Relaxed structures from a DFT study of interstitial H near the interface of amorphous ZrO2 on amorphous Al2O3

They can include metastable forms and reference structures, such as a clean host or a free molecule. Learned potentials proposed many of the starting structures, and made any amorphous part.

A periodic cell (Al52HO158Zr40, net moment 1 μB), relaxed in r2SCAN:
251
Lattice="11 0 0 0 11 0 0 0 23.5601" pbc="T T T"
O 0.707 4.498 0.135
Zr 0.017 6.551 0.149
Al 3.273 7.124 0.094
Zr 4.634 2.238 0.43
Zr 1.115 9.456 0.393
O 9.614 3.076 0.513
O 7.104 7.263 0.468
O 2.313 0.137 0.581
O 3.721 5.396 0.551
Zr 8.136 1.766 0.821
O 10.111 8.281 1.047
Zr 8.048 8.917 1.078
Zr 4.491 9.967 1.057
O 1.675 7.533 1.259
O 4.383 7.753 1.422
O 8.626 10.919 1.395
O 7.428 4.985 1.583
O 0.859 1.933 1.668
O 6.321 9.814 1.776
Zr 5.337 5.767 1.887
O 4.339 1.055 1.996
O 5 3.65 2.004
O 10.216 5.856 2.106
Zr 0.007 3.8 2.162
O 0.771 9.788 2.402
O 6.957 1.589 2.563
O 3.337 9.851 2.717
Zr 2.094 0.586 2.775
O 1.612 4.309 3.092
Zr 10.634 8.031 3.065
O 8.504 8.925 3.124
Zr 2.969 7.91 3.258
Zr 8.277 5.323 3.395
O 3.933 6.118 3.381
O 6.646 6.693 3.367
Zr 7.418 10.773 3.496
Zr 5.196 2.36 3.596
O 9.491 3.59 3.567
O 1.244 7.047 3.913
O 3.308 1.577 4.127
O 9.102 0.733 4.169
O 6.938 3.903 4.216
O 9.377 6.93 4.397
O 0.995 0.734 4.48
O 6.036 9.527 4.458
Zr 2.666 4.978 4.634
O 4.407 3.882 4.712
Zr 7.448 7.929 4.877
Zr 8.36 2.487 5.02
O 10.883 8.946 4.974
O 6.528 1.375 5.087
O 3.422 8.371 5.161
Zr 10.411 10.829 5.517
O 8.435 9.703 5.622
O 1.821 3.382 5.668
O 7.492 5.965 5.717
Zr 2.358 1.393 5.999
Zr 5.808 4.73 6.013
Zr 10.884 7.138 6.079
O 1.583 5.91 6.174
Zr 4.769 9.431 6.159
O 4.177 0.402 6.279
O 10.027 1.948 6.283
O 10.174 5.162 6.298
O 4.141 5.892 6.45
O 7.695 3.442 6.712
O 6.506 8.301 6.67
O 1.311 10.847 6.785
O 4.852 3.226 7.22
Zr 0.722 4.115 7.224
Zr 5.741 1.395 7.51
Zr 8.471 5.236 7.543
O 1.087 8.079 7.462
O 9.35 7.333 7.636
Zr 7.814 9.694 7.578
O 9.925 10.449 7.569
O 7.779 0.807 7.676
Zr 2.863 6.892 7.699
O 1.53 2.311 7.935
O 5.82 10.337 7.948
O 6.405 5.26 8.004
O 3.748 8.731 7.976
Zr 9.56 1.611 8.268
O 9.986 3.738 8.43
Zr 0.737 9.868 8.463
O 1.525 5.441 8.556
O 3.931 0.979 8.843
Zr 5.086 4.171 9.079
O 6.134 2.369 9.299
O 4.087 6.036 9.44
O 10.98 0.723 9.546
O 8.394 9.308 9.5
O 8.586 5.595 9.571
Zr 4.291 10.049 9.557
Zr 2.233 1.768 9.801
O 3.194 3.632 9.804
O 2.172 10.419 9.849
Zr 9.457 7.458 9.91
O 0.056 8.702 10.043
O 8.937 2.186 10.138
O 5.785 8.505 10.162
O 2.291 7.413 10.28
Zr 2.109 5.342 10.509
O 0.801 3.718 10.637
Zr 9.604 4.074 10.623
O 5.794 10.957 10.692
O 5.584 4.02 11.128
O 10.647 6.078 11.088
Zr 4.476 7.274 11.078
Zr 7.266 9.635 11.186
Zr 5.648 1.873 11.271
Zr 10.131 0.885 11.495
O 3.711 1.563 11.473
O 3.673 9.116 11.47
O 8.454 7.859 11.595
Zr 1.548 8.967 11.573
O 1.274 1.452 11.771
O 8.123 0.417 11.934
O 8.24 4.463 12.139
O 3.253 5.924 12.21
O 6.175 6.583 12.195
O 10.176 2.763 12.302
Al 6.525 4.858 12.289
O 10.893 10.109 12.274
Al 0.887 3.189 12.367
Al 2.722 1.235 12.942
Al 10.776 6.296 12.864
O 1.128 7.471 13.025
O 6.363 2.066 13.129
Al 7.558 7.359 13.116
O 0.701 4.81 13.195
O 6.975 9.108 13.158
O 2.071 10.443 13.348
O 2.237 2.935 13.53
Al 8.019 1.332 13.576
O 9.114 6.329 13.683
O 9.762 0.737 13.834
Al 2.74 6.588 13.809
O 4.167 0.638 13.921
O 6.654 4.715 14.044
Al 0.282 10.67 14.021
Al 8.424 4.566 14.127
O 3.51 8.188 14.154
Al 3.494 9.992 14.414
O 8.613 2.832 14.464
Al 5.538 1.408 14.716
O 4.383 5.921 14.675
O 7.049 0.397 14.783
Al 1.526 4.061 14.839
O 6.771 7.37 14.918
Al 6.857 9.633 14.851
O 0.847 1.209 14.968
Al 10.2 2.127 15.035
Al 4.885 7.576 15.201
Al 5.433 4.7 15.29
O 1.956 5.8 15.257
O 5.154 9.485 15.417
O 10.803 9.653 15.387
O 5.179 2.97 15.527
O 10.807 3.84 15.451
O 8.241 9.155 15.845
O 8.428 5.232 15.971
O 2.9 10.655 15.958
Al 8.213 7.302 16.096
Al 2.101 1.253 16.248
O 2.311 3.122 16.189
O 9.998 7.076 16.382
O 9.612 1.225 16.459
Al 9.315 10.42 16.517
Al 10.241 5.181 16.597
Al 0.061 8.464 16.674
O 5.204 0.834 16.785
O 4.343 7.428 16.889
Al 2.237 6.226 16.992
O 5.875 4.932 17.064
Al 4.339 10.296 17.063
Al 5.465 2.48 17.24
O 1.629 7.906 17.331
H 0.651 1.029 17.456
O 7.217 2.833 17.511
Al 7.647 4.637 17.493
O 0.71 5.474 17.541
Al 8.5 1.661 17.726
O 7.37 7.2 17.692
O 10.336 9.699 17.808
O 8.012 10.985 17.806
O 2.611 1.5 17.95
Al 2.548 3.359 17.951
O 3.205 5.157 18.049
Al 5.64 7.704 18.022
O 9.569 4.334 18.085
O 5.602 9.469 18.158
O 3.052 10.055 18.404
O 4.429 3.142 18.569
Al 4.92 5.008 18.625
Al 2.172 8.646 18.855
Al 6.997 10.184 18.951
O 1.17 3.505 19.121
Al 0.151 5.019 19.215
O 7.61 5.098 19.233
O 9.111 2.049 19.306
O 5.329 6.622 19.364
Al 10.702 10.362 19.414
Al 2.707 0.468 19.482
Al 8.017 6.919 19.456
O 9.752 6.807 19.644
O 0.876 0.612 19.748
O 7.695 8.794 19.746
Al 8.809 3.826 19.764
O 0.699 8.966 19.81
O 1.141 6.212 20.15
O 3.054 7.908 20.166
O 6.692 0.419 20.253
Al 1.003 2.292 20.401
O 5.326 4.442 20.428
O 2.754 1.983 20.482
Al 3.976 3.207 20.579
Al 0.023 7.529 20.576
O 9.449 10.78 20.558
Al 8.256 1.278 20.709
O 10.258 4.213 20.725
O 3.751 10.615 20.784
Al 2.695 6.298 21.008
O 7.83 3.042 21.051
Al 5.703 6.071 21.181
O 7.28 6.9 21.19
O 2.974 4.51 21.345
Al 3.964 8.854 21.4
Al 5.283 0.265 21.456
Al 7.253 8.63 21.457
O 5.07 2.212 21.583
O 5.672 9.34 21.694
Al 6.375 3.447 21.856
O 4.316 6.942 21.944
O 0.434 2.394 22.098
O 0.045 8.044 22.279
Al 9.515 10.617 22.318
O 8.443 0.998 22.475
Al 10.325 3.837 22.55
O 6.339 5.052 22.604
O 8.408 9.278 22.603
O 1.939 6.34 22.651
O 9.391 5.479 22.934
O 3.107 8.914 23.049
Al 2.472 4.532 23.114
O 0.055 10.943 23.065
O 5.105 0.337 23.231
O 2.751 2.76 23.435
Al 1.259 1.518 23.497
O 6.578 2.688 23.505
Al 7.721 5.703 23.505

A periodic cell (Al52HO158Zr40, net moment 1 μB), relaxed in r2SCAN:
251
Lattice="11 0 0 0 11 0 0 0 23.5601" pbc="T T T"
O 0.703 4.502 0.136
Al 3.278 7.128 0.083
Zr 0.02 6.553 0.158
Zr 4.626 2.249 0.425
Zr 1.112 9.458 0.384
O 9.606 3.086 0.515
O 3.724 5.401 0.547
O 7.09 7.244 0.512
O 2.311 0.143 0.575
Zr 8.126 1.779 0.82
Zr 4.484 9.974 1.043
O 10.102 8.283 1.052
Zr 8.04 8.908 1.069
O 1.67 7.54 1.263
O 4.379 7.763 1.413
O 8.602 10.928 1.416
O 7.436 4.973 1.598
O 0.85 1.933 1.667
O 6.313 9.809 1.766
Zr 5.348 5.78 1.878
O 4.338 1.067 1.994
O 5.002 3.662 2
O 10.218 5.858 2.113
Zr 0.001 3.799 2.159
O 0.774 9.791 2.398
O 6.958 1.604 2.584
O 3.341 9.863 2.712
Zr 2.09 0.589 2.769
O 1.616 4.312 3.072
Zr 10.645 8.035 3.063
O 8.5 8.93 3.121
Zr 2.972 7.921 3.247
Zr 8.284 5.331 3.406
O 3.937 6.134 3.372
O 6.645 6.695 3.375
Zr 7.42 10.775 3.461
Zr 5.185 2.378 3.592
O 9.491 3.59 3.574
O 1.257 7.04 3.906
O 3.303 1.587 4.123
O 9.078 0.724 4.202
O 6.94 3.912 4.221
O 9.389 6.946 4.399
O 0.986 0.738 4.471
O 6.051 9.559 4.463
Zr 2.652 4.999 4.612
O 4.4 3.909 4.694
Zr 7.455 7.94 4.878
Zr 8.358 2.493 5.029
O 10.91 8.953 4.967
O 6.494 1.421 5.135
O 3.429 8.387 5.154
Zr 10.415 10.824 5.528
O 1.809 3.4 5.65
O 8.473 9.66 5.649
O 7.515 5.972 5.705
Zr 2.344 1.411 5.983
Zr 5.812 4.756 5.985
Zr 10.885 7.148 6.082
O 1.585 5.923 6.173
Zr 4.769 9.448 6.153
O 4.157 0.419 6.297
O 10.043 1.964 6.283
O 10.18 5.168 6.294
O 4.147 5.912 6.449
O 7.704 3.451 6.718
O 6.499 8.31 6.668
O 1.307 10.86 6.783
O 4.856 3.257 7.189
Zr 0.731 4.126 7.219
Zr 5.762 1.424 7.441
Zr 8.482 5.243 7.544
O 1.093 8.093 7.461
O 7.793 0.812 7.642
Zr 7.816 9.698 7.583
O 9.933 10.459 7.585
Zr 2.868 6.909 7.688
O 9.368 7.326 7.65
O 1.569 2.328 7.923
O 5.828 10.365 7.934
O 6.416 5.304 7.974
O 3.754 8.752 7.972
Zr 9.562 1.621 8.261
O 10.002 3.744 8.436
Zr 0.754 9.877 8.466
O 1.531 5.457 8.554
O 3.991 1.022 8.896
Zr 5.09 4.225 9.031
O 6.18 2.429 9.227
O 4.09 6.07 9.426
O 0.011 0.75 9.533
O 8.398 9.299 9.501
Zr 4.314 10.062 9.546
O 8.589 5.596 9.576
Zr 2.244 1.784 9.798
O 3.212 3.652 9.788
O 2.198 10.44 9.836
Zr 9.47 7.458 9.918
O 8.937 2.181 10.133
O 0.064 8.72 10.053
O 5.793 8.511 10.159
O 2.292 7.423 10.296
Zr 2.119 5.347 10.503
O 0.819 3.718 10.646
Zr 9.602 4.069 10.629
O 5.829 10.97 10.694
Zr 5.611 1.908 11.122
O 5.595 4.067 11.073
O 10.655 6.079 11.096
Zr 4.487 7.285 11.083
Zr 7.284 9.63 11.196
Zr 10.174 0.867 11.476
O 3.697 1.602 11.473
O 3.688 9.132 11.465
O 8.461 7.863 11.608
Zr 1.569 8.964 11.585
O 1.281 1.447 11.779
O 8.197 0.364 11.934
O 8.245 4.478 12.148
O 3.259 5.925 12.207
O 6.178 6.582 12.212
O 10.176 2.747 12.287
Al 6.523 4.849 12.286
O 10.933 10.109 12.292
Al 0.887 3.188 12.376
Al 2.724 1.233 12.94
Al 10.779 6.296 12.874
O 6.443 2.122 12.956
O 1.141 7.469 13.03
Al 7.558 7.365 13.13
O 0.689 4.802 13.209
O 6.965 9.115 13.174
O 2.104 10.455 13.392
Al 8.084 1.346 13.523
O 2.24 2.932 13.541
O 9.113 6.333 13.693
O 9.789 0.738 13.848
Al 2.756 6.59 13.811
O 4.221 0.648 13.858
O 6.625 4.647 14.048
Al 0.305 10.674 14.044
Al 8.411 4.569 14.137
O 3.55 8.191 14.149
Al 5.598 1.54 14.429
O 8.629 2.833 14.45
Al 3.557 10.013 14.441
O 7.009 0.474 14.728
O 4.386 5.88 14.67
Al 1.525 4.075 14.848
Al 6.844 9.703 14.847
O 6.774 7.33 14.914
O 0.857 1.216 14.996
Al 10.207 2.127 15.058
Al 4.908 7.547 15.193
Al 5.411 4.637 15.31
O 1.957 5.817 15.255
O 5.172 9.499 15.449
O 10.813 9.651 15.4
O 10.816 3.835 15.473
O 5.205 2.849 15.565
O 8.222 9.18 15.826
O 8.427 5.216 15.968
O 3.008 10.758 15.969
Al 8.201 7.311 16.088
O 2.339 3.155 16.193
Al 2.113 1.293 16.264
O 9.981 7.083 16.386
O 9.6 1.222 16.465
Al 9.316 10.416 16.536
Al 10.241 5.186 16.605
Al 0.057 8.458 16.685
O 4.313 7.37 16.862
Al 2.262 6.246 16.991
O 5.853 4.905 17.064
Al 4.335 10.301 17.17
Al 5.487 2.416 17.324
O 1.625 7.914 17.338
O 5.28 0.742 17.383
H 0.666 1.027 17.467
O 7.233 2.849 17.526
Al 7.638 4.653 17.499
O 0.717 5.49 17.537
Al 8.491 1.653 17.738
O 7.354 7.168 17.677
O 10.335 9.689 17.819
O 8.019 10.97 17.811
O 2.573 1.535 17.969
Al 2.535 3.388 17.967
Al 5.61 7.633 18.006
O 9.575 4.36 18.102
O 3.193 5.17 18.071
O 5.544 9.359 18.205
O 2.981 10.062 18.412
O 4.409 3.166 18.599
Al 4.907 4.983 18.641
Al 2.135 8.644 18.877
Al 6.909 10.215 18.908
O 1.157 3.522 19.135
Al 0.14 5.033 19.212
O 7.601 5.106 19.241
O 9.111 2.05 19.312
O 5.308 6.589 19.368
Al 10.688 10.368 19.423
Al 2.695 0.483 19.487
Al 8.003 6.942 19.453
O 9.735 6.829 19.651
O 7.671 8.826 19.711
O 0.861 0.618 19.761
Al 8.8 3.83 19.768
O 0.676 8.972 19.835
O 1.124 6.224 20.158
O 3.045 7.909 20.168
O 6.688 0.413 20.271
Al 0.988 2.299 20.404
O 2.738 1.987 20.502
O 5.333 4.433 20.46
Al 3.967 3.205 20.584
Al 0.003 7.534 20.593
O 9.443 10.785 20.572
Al 8.248 1.273 20.713
O 10.245 4.226 20.733
O 3.747 10.62 20.778
Al 2.686 6.301 21.004
O 7.824 3.039 21.055
Al 5.704 6.076 21.188
O 7.263 6.934 21.181
O 2.968 4.517 21.343
Al 7.243 8.671 21.418
Al 3.96 8.861 21.393
Al 5.274 0.275 21.455
O 5.06 2.214 21.595
O 5.66 9.35 21.71
Al 6.366 3.458 21.851
O 4.312 6.947 21.945
O 0.42 2.399 22.102
O 0.042 8.053 22.296
Al 9.507 10.62 22.325
O 8.435 1 22.487
Al 10.318 3.844 22.549
O 6.353 5.064 22.611
O 8.393 9.279 22.601
O 1.935 6.344 22.653
O 9.39 5.491 22.941
O 3.098 8.919 23.043
Al 2.468 4.539 23.114
O 0.043 10.949 23.078
O 5.102 0.348 23.233
O 2.741 2.768 23.438
Al 1.252 1.524 23.494
O 6.572 2.7 23.508
Al 7.727 5.697 23.526

A periodic cell (Al52HO158Zr40, charge +1), relaxed in r2SCAN:
251
Lattice="11 0 0 0 11 0 0 0 23.5601" pbc="T T T"
O 0.68 4.494 0.14
Al 3.251 7.117 0.107
Zr 0.005 6.549 0.183
Zr 4.588 2.219 0.423
Zr 1.098 9.46 0.391
O 9.572 3.086 0.521
O 3.705 5.387 0.544
O 7.066 7.246 0.509
O 2.293 0.142 0.574
Zr 8.095 1.774 0.824
O 10.082 8.283 1.056
Zr 8.023 8.907 1.069
Zr 4.474 9.959 1.066
O 1.653 7.539 1.276
O 4.362 7.75 1.429
O 8.594 10.924 1.394
O 7.41 4.967 1.611
O 0.823 1.93 1.662
O 6.304 9.805 1.78
Zr 5.327 5.765 1.887
O 4.326 1.042 1.995
O 4.973 3.641 1.998
O 10.207 5.857 2.124
Zr 10.988 3.792 2.168
O 0.745 9.805 2.393
O 6.946 1.591 2.591
O 3.312 9.85 2.725
Zr 2.07 0.587 2.765
O 1.606 4.309 3.068
Zr 10.625 8.046 3.066
O 8.49 8.93 3.121
Zr 2.961 7.912 3.274
Zr 8.273 5.33 3.416
O 3.924 6.121 3.38
O 6.63 6.692 3.382
Zr 7.418 10.767 3.481
Zr 5.177 2.366 3.589
O 9.484 3.595 3.585
O 1.234 7.052 3.922
O 3.293 1.582 4.115
O 9.081 0.734 4.191
O 6.931 3.903 4.221
O 9.379 6.951 4.403
O 0.978 0.742 4.47
O 6.035 9.55 4.464
Zr 2.651 4.976 4.611
O 4.396 3.892 4.699
Zr 7.445 7.934 4.878
Zr 8.357 2.493 5.031
O 10.894 8.96 4.969
O 6.498 1.412 5.145
O 3.421 8.365 5.186
Zr 10.409 10.833 5.522
O 1.796 3.389 5.645
O 8.45 9.685 5.634
O 7.517 5.962 5.699
Zr 2.348 1.409 5.977
Zr 5.814 4.748 5.98
Zr 10.893 7.145 6.067
O 1.589 5.914 6.163
Zr 4.772 9.448 6.156
O 4.164 0.42 6.291
O 10.042 1.964 6.288
O 10.18 5.171 6.297
O 4.152 5.902 6.441
O 7.704 3.448 6.723
O 6.502 8.305 6.67
O 1.317 10.859 6.777
O 4.861 3.256 7.191
Zr 0.731 4.126 7.215
Zr 5.775 1.425 7.425
Zr 8.483 5.245 7.543
O 1.096 8.091 7.451
O 7.8 0.807 7.649
O 9.363 7.334 7.648
Zr 7.823 9.692 7.578
O 9.94 10.455 7.579
Zr 2.879 6.913 7.661
O 1.581 2.33 7.922
O 5.834 10.365 7.929
O 6.421 5.309 7.971
O 3.76 8.754 7.979
Zr 9.562 1.618 8.262
O 10.008 3.742 8.438
O 1.537 5.466 8.543
Zr 0.765 9.877 8.45
O 4.002 1.02 8.888
Zr 5.102 4.226 9.026
O 6.194 2.431 9.218
O 4.096 6.075 9.414
O 0.019 0.748 9.53
O 8.416 9.306 9.501
Zr 4.333 10.066 9.54
O 8.602 5.596 9.578
Zr 2.273 1.791 9.78
O 3.221 3.662 9.783
O 2.211 10.437 9.838
Zr 9.485 7.463 9.903
O 8.945 2.182 10.142
O 0.077 8.728 10.05
O 5.814 8.514 10.155
O 2.305 7.432 10.298
Zr 2.13 5.358 10.481
Zr 9.619 4.069 10.62
O 0.827 3.734 10.65
O 5.856 10.973 10.691
Zr 5.661 1.914 11.114
O 5.622 4.072 11.068
O 10.673 6.086 11.091
Zr 4.506 7.287 11.063
Zr 7.309 9.634 11.192
Zr 10.208 0.864 11.467
O 3.741 1.63 11.465
O 3.709 9.135 11.467
O 8.48 7.865 11.6
Zr 1.59 8.981 11.556
O 1.317 1.46 11.768
O 8.243 0.352 11.953
O 8.274 4.492 12.163
O 3.278 5.928 12.197
O 6.192 6.588 12.217
O 10.196 2.743 12.29
Al 6.546 4.858 12.28
O 10.968 10.121 12.305
Al 0.903 3.188 12.369
Al 2.768 1.24 12.913
Al 10.792 6.316 12.86
O 6.499 2.123 12.953
O 1.161 7.479 13.025
Al 7.582 7.37 13.116
O 0.709 4.815 13.216
O 6.987 9.116 13.177
O 2.132 10.497 13.415
Al 8.135 1.35 13.528
O 2.234 2.916 13.574
O 9.137 6.355 13.706
O 4.266 0.657 13.842
Al 2.75 6.626 13.766
O 9.839 0.749 13.883
O 6.644 4.64 14.045
Al 8.432 4.566 14.125
O 3.563 8.208 14.147
Al 0.343 10.683 14.061
Al 5.647 1.543 14.413
Al 3.593 10.036 14.434
O 8.662 2.835 14.474
O 7.051 0.474 14.739
O 4.409 5.885 14.673
Al 1.522 4.13 14.805
Al 6.88 9.703 14.847
O 6.791 7.328 14.913
O 0.872 1.206 15.111
Al 10.234 2.127 15.096
Al 4.945 7.556 15.139
O 2 5.866 15.25
Al 5.428 4.628 15.297
O 5.199 9.49 15.449
O 10.844 9.635 15.396
O 10.834 3.856 15.484
O 5.215 2.836 15.559
O 8.258 9.163 15.825
O 8.45 5.236 15.953
O 3.067 10.811 15.97
Al 8.234 7.291 16.07
Al 2.217 1.372 16.217
O 2.284 3.223 16.232
O 10.025 7.061 16.429
O 9.672 1.217 16.518
Al 9.344 10.415 16.529
Al 10.264 5.202 16.602
Al 0.081 8.457 16.682
O 4.269 7.361 16.825
Al 2.562 6.439 16.892
O 5.858 4.894 17.054
Al 4.361 10.314 17.178
Al 5.572 2.429 17.315
O 5.301 0.755 17.399
O 1.638 7.913 17.355
O 7.308 2.866 17.483
Al 7.652 4.686 17.483
O 0.826 5.393 17.515
Al 8.525 1.642 17.748
O 7.36 7.133 17.657
Al 1.94 3.991 17.802
O 10.351 9.678 17.811
O 8.031 10.964 17.805
O 2.601 1.514 17.974
Al 5.611 7.597 17.986
H 3.373 2.119 18.121
O 9.571 4.444 18.119
O 3.232 5.226 18.065
O 5.554 9.327 18.173
O 2.982 10.053 18.412
O 4.531 3.101 18.631
Al 4.938 4.919 18.664
Al 2.121 8.646 18.902
Al 6.915 10.196 18.894
O 0.979 3.561 19.192
O 7.558 5.091 19.236
O 9.112 2.057 19.329
Al 10.949 5.137 19.322
O 5.304 6.567 19.344
Al 10.655 10.363 19.416
Al 2.659 0.423 19.543
Al 7.993 6.927 19.451
O 9.752 6.788 19.641
O 0.833 0.622 19.677
O 7.691 8.807 19.691
Al 8.719 3.805 19.791
O 0.66 8.983 19.848
O 1.094 6.234 20.174
O 3.031 7.893 20.172
O 6.667 0.38 20.26
Al 0.954 2.276 20.392
O 2.699 1.973 20.462
Al 3.938 3.186 20.547
O 5.289 4.442 20.491
Al 10.995 7.556 20.627
O 9.426 10.781 20.574
Al 8.213 1.256 20.713
O 10.107 4.28 20.786
O 3.705 10.594 20.807
O 7.72 2.993 21.017
Al 2.668 6.284 21.015
Al 5.695 6.073 21.199
O 7.257 6.929 21.164
O 2.922 4.495 21.323
Al 7.24 8.667 21.406
Al 3.948 8.828 21.416
Al 5.253 0.255 21.456
O 5.007 2.193 21.593
O 5.649 9.333 21.675
Al 6.307 3.446 21.864
O 4.297 6.936 21.945
O 0.382 2.407 22.08
O 0.031 8.064 22.314
Al 9.488 10.627 22.337
O 8.417 1.007 22.482
Al 10.284 3.853 22.572
O 6.355 5.06 22.609
O 8.379 9.277 22.593
O 1.917 6.336 22.659
O 9.373 5.511 22.978
Al 2.445 4.525 23.108
O 3.088 8.904 23.057
O 0.038 10.956 23.06
O 5.088 0.318 23.232
O 2.708 2.754 23.426
Al 1.218 1.52 23.488
O 6.529 2.684 23.509
Al 7.708 5.696 23.549
